crystal; space group; functional; remark; result
ordered Ga0.2Al0.8As; I-4m2; DFT (LDA); -; hole effective mass (harmonic mean over directions) 0.209 m₀
Br2 Cl4 Rb2 Ti1; I4/mmm; DFT (PBEsol); doubtful; hole effective mass (harmonic mean over directions) 1.256 m₀
Al7 As1 P6; R3m; rev-vdW-DF2; -; hole effective mass (harmonic mean over directions) 0.455 m₀
ordered Cs0.75K0.25H; Pm-3m; DFT (PBEsol); -; "hole effective mass (harmonic mean over directions) 0.580 m₀; GH 7.88 GPa; Young's modulus (Voigt–Reuss–Hill average) 19.06 GPa; stiffness matrix element C11 26.71 GPa; stiffness matrix element C12 3.01 GPa; stiffness matrix element C44 5.96 GPa"
YBiS2Se; P2/m; GLLB-SC; doubtful; hole effective mass (harmonic mean over directions) 1.275 m₀
Ag1 Ca1 I1 Te1; R-3m; r²SCAN+D3(BJ); -; hole effective mass (harmonic mean over directions) 0.567 m₀
Ba3AlO4F; I4/mcm; DFT (PBEsol); -; "hole effective mass (harmonic mean over directions) 1.866 m₀; GH 41.40 GPa; Young's modulus (Voigt–Reuss–Hill average) 107.3 GPa; stiffness matrix element C11 121.1 GPa; stiffness matrix element C12 70.47 GPa"
In1 O7 Si2 Y1; C2; DFT (r2SCAN); -; "hole effective mass (harmonic mean over directions) 2.517 m₀; GH 63.42 GPa; Young's modulus (Voigt–Reuss–Hill average) 167.2 GPa; max. Γ phonon freq. (computed cell) 1087 cm⁻¹; formation energy referenced to the C2/m phases of In2Si2O7 and Y2Si2O7 5.158 meV per atom; νH 0.318"
ordered LiAlSe1.5Te0.5; C2; DFT (r2SCAN); doubtful; hole effective mass (harmonic mean over directions) 0.618 m₀
Ag2 Be1 I4; I-42m; DFT (r2SCAN); -; hole effective mass (harmonic mean over directions) 0.645 m₀
Cd3 Sn1 Te4; I-42m; DFT (PBEsol); -; hole effective mass (harmonic mean over directions) 0.584 m₀
Lu1 O8 Sc1 V2; I-4; r²SCAN+D3(BJ)-ATM; -; "hole effective mass (harmonic mean over directions) 1.966 m₀; max. Γ phonon freq. (computed cell) 843.6 cm⁻¹; formation energy referenced to the I41/a phases of LuVO4 and ScVO4 6.058 meV per atom"